Task: estimate the r2SCAN result for a substitutional N impurity at the O site (N_O) (site 4 of 4) in orthorhombic Sn2CaSrO6 [Pmn21] (1/24 substitution).
Answer: substitutional energy 5.2 eV

Q: What does MN12-SX give for monoclinic AuK2Rb2Br2Cl [P2/m]?
A: The calculated band gap E_g is 3.4 eV.